Simulation summary

## Sr4ZnCdSn4O2S12 [P-4, #81], constrained to the Sr4ZnCdGe4O2S12 lattice
r2SCAN meta-GGA results
bulk modulus: 61 GPa

## Ni6ZnIn [P-6m2, #187]
PET-OMat-S (machine-learned potential) results
remark: without LO-TO splitting
highest zone-center phonon frequency: 273 cm⁻¹

## SrNiH6 [R-3m, #166]
r2SCAN meta-GGA results
onset of strong absorption (10 per μm): 2.987 eV
refractive index at 589 nm: 2.474
extinction coefficient at 589 nm: 0.000
refractive index at 193 nm: 1.498
extinction coefficient at 193 nm: 0.797

## Ta4OsFe3 [P4/mmm]
DFT (PBEsol) results
net magnetic moment: 0.42 μB per atom

## CuCo2Ni [I-4m2, #119]
DFT (PBEsol) results
orbital moment of the most magnetic element: 0.076 μB
shear modulus (Hill average): 92.75 GPa
Young's modulus (Hill average): 243.5 GPa
elastic constant C11: 281.4 GPa
elastic constant C12: 176.5 GPa
elastic constant C13: 186.5 GPa

## Ta3B4 [Immm], -1.2% biaxial strain in the (001) plane
r2SCAN meta-GGA results
longest distance from Ta to its first shell of neighbours: 2.573 Å
strain normal to the (001) plane: 0.719 %

## MgTaPt6 [P4/mmm, #123]
BLYP results
formation energy: -0.74 eV per atom

## Y4Ir7Ge6 [Im-3m, #229]
PET-OMAD-S (machine-learned potential) results
bulk modulus: 168 GPa

## β-O [R-3m, #166]
DD-r2SCANH results
computed band gap: 10.40 eV

## SnBiSe3 [R-3, #148]
HSE06+D3 results
volume: 29.9 Å³ per atom

## tungstenite (WS2) [P6_3/mmc, #194]
vdW-DF2 results
elastic constant C33: 45.59 GPa
elastic constant C44: 9.00 GPa
Poisson's ratio (Hill average): 0.255

## Mg2C3 [Pnnm, #58], under 6 GPa
r2SCAN+rVV10 results
volume: 11.7 Å³ per atom

## Sc2InS [P63/mmc]
PET-OMat-S (machine-learned potential) results
formation energy: -1.16 eV per atom

## SrP2 [P2_1/m, #11]
r2SCAN meta-GGA results
volume: 23.0 Å³ per atom

## SbNiH6 [R-3, #148], under 3 GPa
DFT (PBEsol) results
density of states within about 0.2 eV of the Fermi level: 0.195 states/eV per atom

## TaHg3 [P-6m2, #187]
HSE06 hybrid DFT results
remark: without LO-TO splitting
highest zone-center phonon frequency: 157 cm⁻¹

## NaCuCdS2 [P3m1, #156], under 3 GPa
DSH results
computed band gap: 2.09 eV

## HfNbSe2Te2 [Cm, #8]
rVV10 results
density of states within about 0.2 eV of the Fermi level: 0.537 states/eV per atom
shear modulus (Hill average): 21.43 GPa
Young's modulus (Hill average): 53.25 GPa
Poisson's ratio (Hill average): 0.242

## CrFeSe2F2 [Pm, #6]
r2SCAN-L results
remark: doubtful: it includes the strain energy of another functional's geometry
formation energy: -1.24 eV per atom

## Cr10FeCo [I4/mmm, #139]
SevenNet-0 (machine-learned potential) results
remark: without LO-TO splitting
highest zone-center phonon frequency: 212 cm⁻¹

## Pb5MgSe3Te3 [P3m1, #156], -1.5% isotropic strain within the (11-20) plane
PET-OMat-S (machine-learned potential) results
energy relative to the unstrained cell: 2.792 meV/atom
mean in-plane stress, positive in tension: -0.988 GPa

## SrAl2ZrO6 [R32, #155]
r2SCAN meta-GGA results
remark: doubtful
hole mass (harmonic mean over directions): 1.758 m_e

## LiRhSe2 [R-3m]
DFT (PBEsol) results
lowest optical phonon at the zone centre (negative if imaginary): 144.0 cm⁻¹

## Ni5GaP [P4/mmm, #123], constrained to the Pd5GaP lattice
AM05 results
density of states within about 0.2 eV of the Fermi level: 0.363 states/eV per atom